Calculated properties

amorphous Al$_2$O$_3$ with 7.2 OH groups/nm², surface Al atom (bonded to 5 O, and to N of the adsorbate; 1.8 Å below the adsorbate-free surface's top heavy atom) beside intact adsorbed SiH2(NMe2)2, coverage = 0.90/nm2
functional: PBEsol ΔSCF on r²SCAN+rVV10 geometries
remark: its lab check passed, but had no case like this; one small patch, and a learned potential made the glass; the surface is metastable, as it has a lower form; its calibration, in a metal, may not carry over
Al 2p3/2 XPS binding energy referred to the vacuum level of the surface before adsorption and calibrated to a single measured peak: 79.47 eV